| compound | symmetry | case | theory | base-10 logarithm of the gallium tracer diffusivity D* (or its upper bound) at 1000 K and 2% vacancies on the Ga sublattice, by MD using a universal MLIP [cm²/s] | activation energy for Ga diffusion with 2% Ga vacancies from MD with a universal potential [eV] |
|---|---|---|---|---|---|
| GdGa2 | P6/mmm | element: Ga, temperature: 1000, vacancies: 2 | PET-OMat, by classical dynamics | -6.88 | 0.35 |